First-principles data

## rhombohedral Sc6ZrN7 (scandium zirconium nitride) (R-3m)
r²SCAN results
modulus of rigidity: 170 GPa
elastic modulus: 406 GPa

## cubic In3O4 (indium oxide) (Fd-3m)
r²SCAN results
modulus of rigidity: 36 GPa
elastic modulus: 100 GPa

## cubic TaNb3C4 (tantalum niobium carbide) (Pm-3m)
r²SCAN results
modulus of rigidity: 218 GPa
elastic modulus: 532 GPa

## monoclinic ZrSe2S (P2_1/m)
r2SCAN+rVV10 results
modulus of rigidity: 24 GPa
elastic modulus: 59 GPa

## ReTcB4 (Pmmn)
r²SCAN results
modulus of rigidity: 277 GPa
elastic modulus: 653 GPa

## cubic YHfPd6 intermetallic (Fm-3m)
r²SCAN results
modulus of rigidity: 79 GPa
elastic modulus: 206 GPa

## hexagonal GdAu3O6 (gadolinium gold oxide) (P6_3/mmc)
r²SCAN results
modulus of rigidity: 31 GPa
elastic modulus: 86 GPa

## monoclinic metaboric acid (P2_1)
r²SCAN results
modulus of rigidity: 86 GPa
elastic modulus: 190 GPa

## monoclinic Be2GeO4 (Pc)
r²SCAN results
modulus of rigidity: 84 GPa
elastic modulus: 208 GPa

## tetragonal CaRh2Si2 (calcium rhodium silicide) (I4/mmm)
PBEsol results
modulus of rigidity: 82 GPa
elastic modulus: 205 GPa

## Ba2MoO5 (Pna21)
r²SCAN results
modulus of rigidity: 38 GPa
elastic modulus: 96 GPa

## CaB4 (P4/mbm)
r²SCAN results
modulus of rigidity: 122 GPa
elastic modulus: 287 GPa

## Y3AsN4 (I-43m)
r²SCAN results
modulus of rigidity: 99 GPa
elastic modulus: 242 GPa

## tetragonal Fe2NiPd intermetallic (P4/mmm)
r²SCAN results
modulus of rigidity: 75 GPa
elastic modulus: 199 GPa

## IrPS (P213)
r2SCAN+rVV10 results
modulus of rigidity: 141 GPa
elastic modulus: 346 GPa

## cubic RbBiO3 (rubidium bismuth oxide) (Pn-3)
r²SCAN results
modulus of rigidity: 35 GPa
elastic modulus: 88 GPa

## monoclinic LiPtAsO5 (C2/c)
r²SCAN results
modulus of rigidity: 43 GPa
elastic modulus: 112 GPa

## tetragonal Mn4Al5Si3 (manganese aluminum silicide) (P4mm)
r2SCAN+rVV10 results
modulus of rigidity: 130 GPa
elastic modulus: 307 GPa

## rhombohedral GaAlSi6As2 (R3m)
r2SCAN+rVV10 results
modulus of rigidity: 57 GPa
elastic modulus: 141 GPa

## orthorhombic RuOs intermetallic (Pmma)
r²SCAN results
modulus of rigidity: 244 GPa
elastic modulus: 603 GPa

## rhombohedral sodium tantalate (R3c)
r²SCAN results
modulus of rigidity: 79 GPa
elastic modulus: 199 GPa

## tetragonal Tb5Fe12Sb7 (terbium iron antimonide) (P4/mmm)
r²SCAN results
modulus of rigidity: 40 GPa
elastic modulus: 103 GPa

## Sr2Ni5Ge3 (R-3m)
r²SCAN results
modulus of rigidity: 35 GPa
elastic modulus: 93 GPa

## orthorhombic K3Se3Cl (Amm2)
r2SCAN+rVV10 results
modulus of rigidity: 9.5 GPa
elastic modulus: 24.4 GPa

## tetragonal ZnGa2SiAs4 (I-42m)
r²SCAN results
modulus of rigidity: 48 GPa
elastic modulus: 119 GPa

## Sc2SiS (I41/amd)
r²SCAN results
modulus of rigidity: 58 GPa
elastic modulus: 143 GPa

## CdAl2SnSb4 (I-4)
r2SCAN+rVV10 results
modulus of rigidity: 26 GPa
elastic modulus: 66 GPa

## cubic WFeGe (tungsten iron germanide) (F-43m)
r²SCAN results
modulus of rigidity: 119 GPa
elastic modulus: 305 GPa

## hexagonal Mg2NiAl3 intermetallic (P6_3/mmc)
PBEsol results
modulus of rigidity: 52 GPa
elastic modulus: 130 GPa

## Cu3TiTa3O11 (Cc)
r²SCAN results
modulus of rigidity: 67 GPa
elastic modulus: 181 GPa

## monoclinic In4Se2S3 (C2/m)
r2SCAN+rVV10 results
modulus of rigidity: 28 GPa
elastic modulus: 72 GPa

## cubic tricopper arsenide
r²SCAN results
modulus of rigidity: 42 GPa
elastic modulus: 112 GPa